Formula & Space group & System & Method & Calculated largest energy gap near the Fermi level [eV] & Calculated energy of the lowest unoccupied state relative to the highest occupied state [eV] \\
\hline
monoclinic ferrous pyrophosphate (Fe$_{2}$P$_{2}$O$_{7}$) & P2$_{1}$/c & neutral oxygen monovacancy (site 1 of 4), 44-atom cell & r2SCAN+rVV10 & 1.116 & 0.895 \\
spinel LiAl$_{5}$O$_{8}$ & - & neutral aluminum-on-lithium antisite, 56-atom cell & HSE06 & 6.696 & 0.000 \\